crystal	symmetry	system	method	remark	result
Sr2ZrTiO6	I4/m	(100) surface, 11.1 Å film	HSE06+D3(BJ)	-	conduction band minimum below the vacuum level 2.43 eV
ZrTiInN	P-6m2	Pb substituting for In (next to 6 In and 6 Ti), 1 in 8	PET-OMAD-S (machine-learned potential)	-	substitution energy E_sub 0.38 eV
alpha-LiSiNO	-	point defect Mn_Li, 1 of 8 replaced	HSE06	-	theoretical E_LUMO − E_HOMO 1.656 eV; net spin magnetization integrated over the cell 4 μB; highest spin moment of any atom 3.666 μB
ordered Sc0.5In0.5N	P-3m1	-	PBEsol	-	unit-cell parameter a 3.232 Å; c lattice constant 15.75 Å
CuAl2	I4/mmm	Pt substituting for Cu, 1 in 9	PBE+D3(BJ)	-	average DOS within approximately ±0.4 eV of the Fermi level 0.345 states/eV per atom
NiRhCuAl	Pmm2	-	MACE-MPA-0 (machine-learned potential)	without LO-TO splitting	maximum zone-center phonon frequency (no LO-TO splitting) 294 cm⁻¹
YScAl2N4	Pmm2	-	PET-OMat-S (machine-learned potential)	-	E_f -1.39 eV per atom
Hf2TiN3	R32	-	SevenNet-0 (machine-learned potential)	-	cell volume per atom 11.3 A^3/atom